BaY2Au3Ge3 (10-13) (P3m1)
functional: DFT-PBE
γ_surf: 0.87 J/m2

Ca3Ni5In (010) (Imma), non-spin-polarized
functional: DFT-r2SCAN
γ_surf: 1.01 J/m2

La3Mg3Ni2Au (P-6), (10-10) surface, no spin
functional: DFT-r2SCAN
γ_surf: 0.93 J/m2

Ca2AcMg4Ge4 (001) (Immm)
functional: DFT-r2SCAN
γ_surf: 0.78 J/m2

ZrIr (Pm-3m), (110) surface
functional: DFT-PBE
γ_surf: 1.32 J/m2

gudmundite (FeSbS), (010) surface, non-spin-polarized
functional: r2SCAN+rVV10
γ_surf: 1.29 J/m2

PaN2 (210) (Fm-3m)
functional: r2SCAN+rVV10
γ_surf: 0.47 J/m2

α-TiNBr (001)
functional: r2SCAN+rVV10
γ_surf: 0.13 J/m2

cubic ZrP (100)
functional: DFT-PBE
γ_surf: 0.70 J/m2

CaPd2In (110) (Fm-3m)
functional: DFT-PBE
γ_surf: 0.67 J/m2

antiperovskite Ca3SnO (100) (Pm-3m)
functional: DFT-r2SCAN
remark: may be polar
γ_surf: 1.08 J/m2

Ti3Rh2In3 (11-21) (P-62m)
functional: r2SCAN+rVV10
γ_surf: 1.73 J/m2

LiZrTe2 (10-10) (P-3m1)
functional: r2SCAN+rVV10
γ_surf: 0.62 J/m2

NaBiCl6 (10-11) (R-3)
functional: vdW-DF3-opt2
remark: may be polar
γ_surf: 0.18 J/m2

Sc2O2S (21-30) (P63/mmc)
functional: DFT-r2SCAN
γ_surf: 1.14 J/m2

B2 ScPt (211) (Pm-3m)
functional: DFT-r2SCAN
γ_surf: 1.40 J/m2

PrRh3B2 (10-11) (P6/mmm)
functional: DFT-r2SCAN
γ_surf: 1.61 J/m2

Nd3AlTi3O12 (1-10) (P1)
functional: DFT-r2SCAN
γ_surf: 1.32 J/m2

Mg2HfB4 (0001) (R-3m)
functional: DFT-r2SCAN
γ_surf: 1.07 J/m2

CaIr (210) (Pm-3m)
functional: DFT-PBE
remark: perhaps lowered by a distortion
γ_surf: 0.39 J/m2

Ba2MgAl4Si (001) (Pmmn)
functional: DFT-PBE
γ_surf: 0.21 J/m2

LaSn (Cmcm), (001) surface
functional: DFT-PBE
γ_surf: 0.77 J/m2

L12 ThRh3 (110)
functional: DFT-PBE
γ_surf: 1.74 J/m2

BaHo2BeO5 (001) (P4/mbm)
functional: DFT-r2SCAN
γ_surf: 0.55 J/m2